Within HSE06 hybrid DFT, trigonal Cd2Hg2STe3 (space group P3m1, trigonal) is found to have a theoretical HOMO-LUMO energy gap ΔEHL of 0.077 eV.
N substituting for C (next to 6 W) in NbW2C3 (space group P-6m2) (1 in 12) was studied in r2SCAN meta-GGA, where its density of states within about 0.4 eV of the Fermi energy equals 0.295 states/eV per atom.
monoclinic NbMo2Se4Te2 (space group Cm, monoclinic) was studied in HSE06+D3(BJ), where its theoretical band gap equals 0.00 eV.
Ni_{Mg} (site 2 of 3) in modified spinel Mg2SiO4 (1 out of 16) was studied in HSE06 hybrid DFT, where its a-axis length equals 5.701 Å, its unit-cell parameter b equals 11.42 Å, its c equals 8.253 Å, its average of the 6 shortest interatomic distances from the doping site equals 2.084 Å and its ΔV/V (per-atom volumes) equals -0.100 %.
The (100) surface of La4SnSe3 (space group I4/mmm) (12.3 Å film) was studied in HSE06 hybrid DFT (remark: doubtful: it includes the strain energy of another functional's geometry), where its surface energy equals 0.50 J/m2.
Within HSE06 hybrid DFT, neutral Zn_{i} in monoclinic Zr4Zn2In5 (space group P2/m, monoclinic) (33-atom supercell, referenced to the pure elements) (remark: doubtful: it includes the strain energy of another functional's geometry) is found to have a ΔEf of 0.92 eV.
InAl2As3 (space group Cc) was studied in GGA-PBEsol, where its me* equals 0.07 mₑ.
cubic Li8Be4SnGe3 (space group P-43m, cubic) was studied in HSE06 hybrid DFT, where its formation energy referenced to the F-43m phases of Li2BeSn and Li2BeGe equals 10.89 meV/atom.